NbPt2/AlGaN2(0001) by r2SCAN with HSE06 band edges (remark: this method failed its lab check) => n-type SBH 1.94 eV, p-type SBH 2.24 eV
Ta-terminated TaN(0001) (tungsten carbide structure) with an In(101) overlayer by r2SCAN+rVV10 => work of separation 3.03 J/m^2, work of adhesion (lesser of the work of separation and twice the metal surface energy) 1.03 J/m^2, equilibrium wetting angle θeq 0 degrees, equilibrium interface separation deq 2.45 Å
MgAl2O4(110)/tetragonal BaTiO3(110) interface by r2SCAN+rVV10 with HSE06 band edges => ΔEv (MgAl2O4 relative to BaTiO3) -0.53 eV, ΔEc (MgAl2O4 relative to BaTiO3) 3.45 eV
Bi(01-12)/monolayer GaS junction by r2SCAN+rVV10 => unrelaxed separation energy per unit area 0.261 J/m^2, interfacial separation d_int 3.473 Å, contact work function 4.137 eV, sheet-induced vacuum level shift 0.022 eV
AgMg(110) on GaN(10−10) (wurtzite structure) by r2SCAN+rVV10 => equilibrium interface separation deq 2.18 Å
ScGa2/ZnTe(001) by r2SCAN with HSE06 band edges (remark: this method failed its lab check) => n-type SBH 1.05 eV, p-type SBH 0.91 eV
Nb2B3(010) covered by BaAg2(011) by r2SCAN+rVV10 => work of separation 1.85 J/m^2, closest atomic contact across the interface 2.56 Å, Φ(BaAg2) − Φ(Nb2B3) -1.84 eV
SrCO3(001) covered by Pt3Te4(0001) by r2SCAN+rVV10 => closest atomic contact across the interface 3.22 Å, potential step due to the interface dipole 0.45 eV
crystalline MoC electrode on a-ZrO2, with 7 interfacial O atoms per nm² by r2SCAN with HSE06 band edges (remark: a learned potential made the glass; doubtful) => p-type SBH 3.417 eV
Al0.5Ga0.5As/AlAs0.75P0.25 interface, pseudomorphic on Al0.5Ga0.5As(001) by HSE06 + spin-orbit coupling => ΔEc (AlAs0.75P0.25 relative to Al0.5Ga0.5As) -0.393 eV, ΔEv (Al0.5Ga0.5As relative to AlAs0.75P0.25) 0.368 eV, calculated band gap Eg of Al0.5Ga0.5As 1.955 eV, calculated band gap Eg of AlAs0.75P0.25 1.930 eV
a-TiO2/Si by dielectric-dependent PBE0 (remark: a learned potential made the glass; this method failed its lab check) => calculated Eg of the dielectric 4.660 eV
MgH2(101) covered by TaBO4(110) by r2SCAN+rVV10 => work of separation 2.12 J/m^2, closest atomic contact across the interface 1.80 Å, potential step due to the interface dipole 1.78 eV
La4Rh3/β-Ga2O3(001) by DFT (r2SCAN) => specific interface energy γi -3.13 J/m^2
NaI(100)/LiZnN(100) interface by r2SCAN+rVV10 with HSE06 band edges => ΔEv (NaI relative to LiZnN) -1.72 eV, ΔEc (NaI relative to LiZnN) 0.84 eV
Nd2O3(0001)/GaAs(111)B interface by r2SCAN+rVV10 with HSE06 band edges (remark: 4f levels left out) => ΔEv (Nd2O3 relative to GaAs) -2.21 eV, ΔEc (Nd2O3 relative to GaAs) 1.76 eV
LiI(100) covered by NaO(10-10) by r2SCAN+rVV10 => work of separation 1.02 J/m^2, closest atomic contact across the interface 1.85 Å, potential step due to the interface dipole -1.87 eV
PtO2(110)/Lu2SiO5(10-1) interface by r2SCAN+rVV10 with HSE06 band edges => ΔEv (PtO2 relative to Lu2SiO5) 1.17 eV, ΔEc (PtO2 relative to Lu2SiO5) -3.23 eV
Pnma LaScO3(100) on Pnma SrRuO3(100) by r2SCAN+rVV10 (remark: an idealized interface; this method failed its lab check) => inverse interface capacitance with both electronic and lattice screening 0.8 m²/F, static EOT adder with relaxed ions 0.3 Å
YLuO3/CaZr0.75Ti0.25O3 interface, pseudomorphic on CaZr0.75Ti0.25O3(001) by a dielectric-dependent hybrid + spin-orbit coupling (remark: this method failed a lab check: barrier for electrons) => ΔEc (CaZr0.75Ti0.25O3 relative to YLuO3) -2.125 eV
P6/mmm YSi2(10-11) on Pnma Ni2Si(100) by r2SCAN+rVV10 => work of separation 3.09 J/m^2, closest atomic contact across the interface 2.24 Å, Φ(YSi2) − Φ(Ni2Si) -0.46 eV
O_i at the NiSi2(110)/Si(110) interface, 1.59·10¹⁴ at./cm² by hybrid DFT (HSE06) (remark: an idealized interface; the same calculation in r2SCAN failed its lab check) => interface segregation energy E_seg with respect to bulk Si -0.04 eV, energy of segregation to the interface from within NiSi2 -1.55 eV, energy to move the dopant from the silicon interior to the NiSi2 interior 1.51 eV, ΔφBn, doped minus clean interface -0.06 eV
largely disordered HfPt electrode on a-HfSiO4, with 7 interfacial O atoms per nm² by r2SCAN with HSE06 band edges (remark: a learned potential made the glass; doubtful) => p-type SBH 4.401 eV
SrF2(111) (fluorite structure) with a V(110) overlayer by r2SCAN+rVV10 with HSE06 band edges => n-type SBH 2.30 eV
Si0.71875Ge0.28125/Si0.84375Ge0.125Sn0.03125 interface, pseudomorphic on Si(001) by HSE06 + spin-orbit coupling => ΔEc (Si0.84375Ge0.125Sn0.03125 relative to Si0.71875Ge0.28125) -0.063 eV, ΔEv (Si0.71875Ge0.28125 relative to Si0.84375Ge0.125Sn0.03125) 0.042 eV, calculated band gap Eg of Si0.71875Ge0.28125 0.915 eV, calculated band gap Eg of Si0.84375Ge0.125Sn0.03125 0.894 eV
amorphous AlBO3 on GaN by r2SCAN with hybrid band edges (remark: a learned potential made the glass; this method failed a lab check: barrier for electrons) => electron injection barrier 3.59 eV
InP(110)/CaCd2Sb2(0001) interface by r2SCAN+rVV10 with HSE06 band edges => ΔEv (InP relative to CaCd2Sb2) -0.97 eV, ΔEc (InP relative to CaCd2Sb2) -0.17 eV
ZrIr3 on 6H-SiC(0001) by DFT (r2SCAN) => specific interface energy γi 1.26 J/m^2
NiSi/InP(100) by DFT (r2SCAN) => specific interface energy γi 1.12 J/m^2
BaSiF6(10-10) covered by hexagonal CdS(11-20) by r2SCAN+rVV10 => work of separation 0.39 J/m^2, closest atomic contact across the interface 2.52 Å, potential step due to the interface dipole 0.44 eV
P-421c Pd4Se(100) on R-3 CaPdF6(01-12) by r2SCAN+rVV10 => closest atomic contact across the interface 2.13 Å, potential step due to the interface dipole -2.77 eV
TiNiSn(110) covered by HoTl(110) by r2SCAN+rVV10 => closest atomic contact across the interface 2.57 Å, potential step due to the interface dipole -0.45 eV
BiO2(100) covered by cubic ZnS(100) by r2SCAN+rVV10 => work of separation 1.24 J/m^2, closest atomic contact across the interface 1.96 Å, potential step due to the interface dipole 1.52 eV